Simulation summary

a free-standing (001) film of 6 cation layers cut from monoclinic (P21/c) ZrO2, 2×1 cell, bare, doped with 2 Nd for Zr and 1 O vacancy per 54 Å² cell, dopants in the second cation layer / LDA on r2SCAN+rVV10 geometries (remark: the same calculation in r2SCAN+rVV10 missed its lab check; includes a lasting rearrangement of the host; the doped film is only metastable with the dopants in the middle; includes a rearrangement of a face with the dopants in the middle) / segregation energy from the film's middle (negative if favorable): -0.522 eV per Nd